Simulation summary

compound  functional  work of separation (WoS) [J m⁻²]  d<sub>min</sub> (film–substrate) [Å]  interfacial dipole shift [eV]
NbRuSb (110) deposited on AlSb (110)  r2SCAN+rVV10  2.25  2.66  0.0720